B2GP-PLYP-D3(BJ)//ωB97X-D3(BJ) run on gas-phase DEA reaction SnH2I2 + e⁻ → SnH2I + I⁻ (remark: not checked against measurements) finished: 0 K thermochemical limit for the reaction = -0.23 eV
DD-r2SCAN run on alpha-quartz silicon(IV) oxide, zinc-on-silicon substitution, total magnetic moment 1 μB for q = -1 and 0 μB for q = -2 (remark: such values missed their lab check) finished: emission linewidth at 0 K for electron capture by the -1 charge state = 0.69 eV
transition-state theory on r2SCAN+rVV10 (no better than guessing on published processes) run on pristine W(110) compared with an amorphous Si3N4 surface carrying 4.3 NH2 and 4.3 NH groups per nm², initial uptake of tricarbonyl(cycloheptatriene)molybdenum after the inhibitor (dimethylamino)trimethylsilane (100 Pa; a layer with a one-molecule gap in each cell wherever it stays), 10 Pa precursor partial pressure (remark: this method missed its lab check on sticking probabilities; first steps on ideal surfaces, not a film's selectivity; one patch of a glass that a learned potential made; the slab has a lower form; this approach missed its lab check on selectivity; uptake on W(110) may be too high) finished: orders of magnitude by which uptake on W(110) is faster than on Si3N4 at 150 °C = 13.5, orders of magnitude by which uptake on W(110) is faster than on Si3N4 at 250 °C = 12.0, orders of magnitude by which uptake on W(110) is faster than on Si3N4 at 350 °C = 11.0
B2GP-PLYP-D3(BJ)//ωB97X-D3(BJ) run on gaseous Nb(OH)4, name: tetrahydroxoniobium (remark: not checked against measurements) finished: ionisation energy (vertical) = 6.80 eV, adiabatic IP = 5.66 eV, adiabatic electron affinity (AEA) = 0.43 eV, negative-ion vertical detachment energy = 1.19 eV
r2SCAN-D4//PBE0-D3(BJ) run on the gas-phase reaction cyclo[CH(CH2CH3)CH2CH2CH2CH2] → cyclo[C(CH2CH3)CH2CH2CH2CH] + H2 (remark: not checked against measurements) finished: molar reaction enthalpy at 298 K = 103.4 kJ mol⁻¹
DFT-PBEsol run on Ru(0001) / 7-atomic-plane TaN(111) (rock salt, N termination) / Ru(0001), with hcp Ru, layers named in order from the bottom, domain matching 4:3:4 in surface cells, strain within 0.3%, close-packed rows offset in azimuth by 30° then 30° relative to the preceding layer (remark: the same calculation in r2SCAN missed its lab check; an idealized interface) finished: interfacial adhesion energy of the top Ru on TaN = 2.14 J m-2
ωB97M-V//ωB97X-D3(BJ) run on gaseous MoO2⁺, cation of: molybdenum dioxide finished: spin multiplicity of the ground state = 2
rev-vdW-DF2 on r2SCAN+rVV10 geometries run on amorphous hydrogenated silicon carbonitride (a-SiCN:H) containing 39 at.% hydrogen (Si36N22C28H54 model), one Ar atom, most stable site in a single supercell, center 2.23 Å from the nearest unperturbed host atom, shortest guest–host distance d(Ar–H) = 2.72 Å (remark: not checked against measurements; the glass is a bond-switching model) finished: solution energy (relative to the free gas, negative if bound) = -0.12 eV